tetragonal Ti$_2$IrRh$_5$ (I4/mmm, no. 139); RPA@r²SCAN; excess enthalpy over a mechanical mixture of Pm$\bar{3}$m TiIr$_3$ and Pm$\bar{3}$m TiRh$_3$ -15.83 meV per atom